DFT results

At the r2SCAN level, a nearest-neighbor Hf_Al–Hf_Al pair in rhombohedral AlLaO3 (remark: the host may rearrange around Hf_Al–Hf_Al(0); the host may rearrange around Hf_Al–Hf_Al(-1)) shows a (0/-1) charge transition level above the VBM of 4.49 eV.
At the HSE06+SOC level, GaTi3C2 MAX phase shows an undoped thermopower at 300 K with ∇T along c of -2 μV K⁻¹, an undoped thermopower at 600 K with ∇T along c of -2 μV K⁻¹ and an undoped thermopower at 900 K with ∇T along c of -7 μV K⁻¹.
At the HSE06+SOC level, conduction electrons in NpNa5O6 (C2/m) (remark: The electrons are so heavy that they may hop rather than move in bands, which the calculation assumes) shows an absolute Seebeck coefficient S(T = 600 K) at doping level N = 1e+18 cm⁻³ of -816 μV K⁻¹, an absolute Seebeck coefficient S(T = 600 K) at doping level N = 1e+19 cm⁻³ of -617 μV K⁻¹, an absolute Seebeck coefficient S(T = 600 K) at doping level N = 1e+20 cm⁻³ of -418 μV K⁻¹ and an absolute Seebeck coefficient S(T = 600 K) at doping level N = 1e+21 cm⁻³ of -214 μV K⁻¹.
At the r2SCAN+rVV10 shifted to the HSE06 gap level, Bi2Sr2O2Te3 (C2/m) shows a linear absorption coefficient (direct transitions, 589 nm) of 28 per μm.
At the r2SCAN level, Na2MgC2O6 (R-3) (at 300 K) shows an a-axis κph within one 100 nm crystallite of 3.6 W m-1 K-1, a b-axis κph within one 100 nm crystallite of 3.6 W m-1 K-1 and a κL along c in a single 100 nm grain of 2.4 W m-1 K-1.
At the HSE06+SOC level, Ba3TeS2 (P-3m1) shows an undoped Seebeck coefficient α at 900 K (scattering rate ∝ DOS) of -718 μV K⁻¹.
According to r2SCAN with HSE06 band edges, Gd on Y's site in rhombohedral YOF (R-3m) (remark: further charges may be stable; 4f levels left out) has a (0/-1) charge transition level above the VBM of 6.17 eV and a (0/-1) charge transition level below the CBM of 0.47 eV.
At the r2SCAN level, AuFe2V2 (P4/mbm) shows a Vzz at the Fe nucleus of -2.48 ×10²¹ V/m².
According to r2SCAN+rVV10, P63mc MoN(10-10) on P-4m2 AlGaAs2(001) [zincblende (100)] has an interface dipole of 0.36 eV.
At the HSE06 level, Sn on Zr's site in Zr3Sn2Se8 (C2/m) (site 2a at 0 0 0) (remark: further charges may be stable) shows a (0/-2) charge transition level above the VBM of 0.66 eV and a (0/-2) charge transition level below the CBM of 0.24 eV.
At the r2SCAN+rVV10 with HSE06 band edges level, Sb_Ge in Hg2GeO4 (Fddd) (in equilibrium with the phases into which the crystal would decompose) shows an E_form at the VBM (q = +1) of -0.41 eV and an E_form at the VBM (q = 0) of 1.83 eV.
At the r2SCAN+SOC level, Ti2Au2In (P4/mbm) shows a Ti orbital moment for magnetization along the a axis of 0.016 μB.